According to DFT (r2SCAN), the N–vacancy complex in hexagonal Os (osmium) in P6$_3$/mmc, no. 194 (N next to 3 Os) has a shortest N-Os interatomic distance of 1.98 Å and a distance from N to the nearest ideal Os lattice site (vacant) of 1.02 Å.